Calculated properties

monoclinic Cd6Si2As5Cl5 [C2, monoclinic] by DFT-HSE06 → theoretical min. direct gap 1.76 eV, theoretical energy gap including spin-orbit interaction 1.72 eV
cubic Sr3CdO4 [Pm-3m, cubic] by DFT-HSE06 → theoretical min. direct gap 2.14 eV, theoretical energy gap including spin-orbit interaction 1.86 eV, ρ 5.67 g/cm^3, ΔE vs. competing phases 36 meV/atom
orthorhombic magnesium orthostannate (Mg2SnO4) [Pnma, orthorhombic] by DFT-HSE06 → theoretical min. direct gap 3.74 eV, theoretical energy gap including spin-orbit interaction 3.74 eV, ρ 4.69 g/cm^3, ΔE vs. competing phases 166 meV/atom; vs measured: Mg2SnO4 (Fd-3m): density 4.74 g/cm³
cubic Cs2InAlF6 [Fm-3m, cubic] by DFT-HSE06 → theoretical min. direct gap 5.69 eV, theoretical energy gap including spin-orbit interaction 5.31 eV
Rb4SrCl6 [R-3c] by DFT-HSE06 → theoretical min. direct gap 6.40 eV
orthorhombic FeB4O7 [Cmcm, orthorhombic] by r2SCAN+U → theoretical min. direct gap 3.21 eV
orthorhombic Ba2Sn2AsP3 [Fmm2, orthorhombic] by r2SCANh → theoretical min. direct gap 1.54 eV, ρ 5.23 g/cm^3, ΔE vs. competing phases 68 meV/atom
tetragonal Ba3Y2O6 [I4/mmm, tetragonal] by DFT-HSE06 → theoretical min. direct gap 3.99 eV, theoretical energy gap including spin-orbit interaction 3.99 eV
tetragonal ordered CdTe0.75S0.25 [I-42m, tetragonal] by DFT-HSE06 → theoretical min. direct gap 1.56 eV, theoretical energy gap including spin-orbit interaction 1.33 eV
cubic Ca3CdO4 [Pm-3m, cubic] by DFT-HSE06 → theoretical min. direct gap 3.46 eV, theoretical energy gap including spin-orbit interaction 2.62 eV
orthorhombic GdMgAlO4 [Pmc21, orthorhombic] by DFT-HSE06 → theoretical min. direct gap 4.52 eV
CdZn2Sn3N6 [I-4] by DFT-HSE06 → theoretical min. direct gap 0.99 eV, theoretical energy gap including spin-orbit interaction 0.98 eV
monoclinic Al5As3Se3 [Cm, monoclinic] by DFT-HSE06 → theoretical min. direct gap 2.00 eV
zinc-blende Ge0.5Si0.5 by HSE06+D3 → theoretical min. direct gap 2.86 eV, ρ 4.03 g/cm^3
rhombohedral Ga3O3N [R-3m, rhombohedral] by DFT-HSE06 → theoretical min. direct gap 3.39 eV, theoretical energy gap including spin-orbit interaction 3.39 eV
orthorhombic RbCuSe [Pnma, orthorhombic] by DFT-PBEsol → theoretical min. direct gap 0.12 eV